Calculated properties

We ran rev-vdW-DF2 on a sheet of Pb2CdI6 (P-31m) (2 layers) and found that its ionization potential is 6.44 eV.
We ran r²SCAN on W substituting for Ge in alpha-quartz GeO2 (P3121) (1 in 9) and found that its substitution energy is 1.67 eV.
We ran EAM (force field) on the (010) face of Ag<sub>5</sub>Al (Cmmm) (12.1-Å-thick slab) and found that its surface energy is 0.96 J/m2.
As measured, bulk Bi2Ir (phase not stated) has a band gap of 0 eV (a metal, no gap). When a (001)-oriented Bi2Ir surface (C2/m, no. 12) (11.4 Å slab) is calculated with PBEsol, the calculated band gap is 0.00 eV.